{"formula": "NaCu3Se2", "sg": "C2/m", "case": "temperature: 300", "xc": "scattering in proportion to the density of states in r²SCAN with spin-orbit coupling", "thermoelectric power of the undoped compound at 300 K, with relaxation time inversely proportional to the density of states [μV K⁻¹]": -191}
{"formula": "tetragonal CuHoPF", "sg": "P4/nmm", "case": "temperature: 300", "xc": "scattering in proportion to the density of states in r²SCAN with spin-orbit coupling", "thermoelectric power of the undoped compound at 300 K, with relaxation time inversely proportional to the density of states [μV K⁻¹]": -76}